DFT results

Formula	Symmetry	Case	Theory	Remark	Common logarithm of the vacancy content per matrix atom that puts half of the Ar in Ar–vacancy complexes at 100 °C	Common logarithm of the vacancy content per matrix atom that puts half of the Ar in Ar–vacancy complexes at 400 °C	Common logarithm of the vacancy content per matrix atom that puts half of the Ar in Ar–vacancy complexes at 800 °C
Ta (elemental tantalum)	No. 229	Ar–vacancy complex	PBEsol on rescaled r2SCAN geometries	not checked against measurements	-63.0	-35.4	-22.6